Computed values

- H loss from adsorbed MoO(NH₂)Cl₄ to give MoO(NH)Cl₄* and H* on β-Mo₂N(001) with Mo/N termination: rev-vdW-DF2 N-H distance in the transition state (breaking bond) 1.53 Å, magnitude of the transition state's imaginary frequency (rigid slab) 1215 cm-1, net Bader charge on the adsorbate in the transition state -2.44 e, zero-point correction to the forward barrier -0.20 eV
- the reaction Ti(NH)F* → TiNF* + H* on N/Ti-terminated TiN(100): rev-vdW-DF2 (remark: the barrier may be too low, as DFT didn't follow the whole path) N-H distance in the transition state (breaking bond) 1.46 Å, magnitude of the transition state's imaginary frequency (rigid slab) 1199 cm-1, net Bader charge on the adsorbate in the transition state -0.62 e, zero-point correction to the forward barrier -0.11 eV
- surface reaction CH₃CNHCH_ads → CH₃CNCH_ads + H_ads on single-crystal Ir(111): rev-vdW-DF2 N-H distance in the transition state (breaking bond) 1.48 Å, magnitude of the transition state's imaginary frequency (rigid slab) 1120 cm-1, net Bader charge on the adsorbate in the transition state -0.30 e, zero-point correction to the forward barrier -0.24 eV
- the reaction NH3* + I* → NH2* + HI* on N-terminated ε-TaN(10-11): rev-vdW-DF2 N-H distance in the transition state (breaking bond) 1.67 Å, H-I distance in the transition state (forming bond) 1.77 Å, magnitude of the transition state's imaginary frequency (rigid slab) 528 cm-1, net Bader charge on the adsorbate in the transition state -0.56 e, zero-point correction to the forward barrier -0.21 eV
- the reaction CH3CH(CH3)NH2* → CH3CH(CH3)NH* + H* on Al-terminated θ-CuAl2(001): rev-vdW-DF2 N-H distance in the transition state (breaking bond) 1.58 Å, magnitude of the transition state's imaginary frequency (rigid slab) 1141 cm-1, net Bader charge on the adsorbate in the transition state -1.19 e, zero-point correction to the forward barrier -0.23 eV
- *NH₂ + *O → *NH + *OH on Rh(211): rev-vdW-DF2 N-H distance in the transition state (breaking bond) 1.39 Å, H-O distance in the transition state (forming bond) 1.13 Å, magnitude of the transition state's imaginary frequency (rigid slab) 787 cm-1, net Bader charge on the adsorbate in the transition state -0.93 e, zero-point correction to the forward barrier -0.15 eV
- the reaction NH2* + O* → NH* + OH* on Al/Ni-terminated NiAl(110): rev-vdW-DF2 N-H distance in the transition state (breaking bond) 1.45 Å, H-O distance in the transition state (forming bond) 1.16 Å, magnitude of the transition state's imaginary frequency (rigid slab) 1093 cm-1, net Bader charge on the adsorbate in the transition state -2.14 e, zero-point correction to the forward barrier -0.15 eV
- N₂H₄* dissociation to NH₂NH* + H* on (CH₃)₃CN/Mo(110) with 1.7 (CH₃)₃CN species/nm², surface cell area 1.75 nm²: rev-vdW-DF2 N-H distance in the transition state (breaking bond) 1.31 Å, magnitude of the transition state's imaginary frequency (rigid slab) 1216 cm-1, net Bader charge on the adsorbate in the transition state -0.32 e, zero-point correction to the forward barrier -0.18 eV
- elementary step *NH₃ + *F → *NH₂ + *HF on the Si-terminated (011) surface of PtSi (b < a < c setting): rev-vdW-DF2 (remark: the saddle is mainly another motion than the bond's breaking) N-H distance in the transition state (breaking bond) 1.64 Å, H-F distance in the transition state (forming bond) 0.98 Å, magnitude of the transition state's imaginary frequency (rigid slab) 33 cm-1, net Bader charge on the adsorbate in the transition state -0.78 e, zero-point correction to the forward barrier -0.09 eV